First-principles data

r2SCAN-D4/SMD//B3LYP-D4 gives aqueous-phase rupture of the Ge–N linkage in GeF₃-NHGe(OH)₃, a molecular model of surface-oxidised germanium nitride, by water alone (3 further explicit waters, in pure water, associative path) (remark: this method missed its lab check; in ωB97M-V/SMD it lies below a neighboring minimum, so is no barrier from that side) a Gibbs energy of the second transition state relative to the separated reactants (H transfer, 25 °C) of -36.9 kJ/mol. r2SCAN on r2SCAN+rVV10 geometries gives an F atom (bonded to N; one of 3 alike) of intact adsorbed NF3 on hydroxylated (1̄11) face of monoclinic-phase ZrO₂ bearing 4.5 bridging OH groups per square nanometer (coverage 0.75 per nm²) (remark: at best metastable, as a reacted form is lower) a Bader charge of F (ground state) of -0.30 e.